DFT results

When trigonal Sc2InN3 (P-3m1) ((10-10)-plane biaxial strain: -1%) is calculated with r²SCAN+D3(BJ), the mean electronic relative permittivity is 8.432 and the long-wavelength refractive index (mean over directions) is 2.904. We ran PBE on Sc3InN4 (Pm-3m) (remark: doubtful) and found that its mean electronic relative permittivity is 11.91 and its long-wavelength refractive index (mean over directions) is 3.452.